Computed values

We ran DFT-r2SCAN on Ag at the [1-210](10-12) STGB in hcp Ru (tilt axis [1-210], boundary plane (10-12)) (replacing the most tightly squeezed ruthenium atom, one solute atom for every 0.69 nm²) (remark: this method missed its lab check) and found that its segregation energy from substitutional solution in bulk ruthenium (negative when the solute is bound) is 0.00 eV.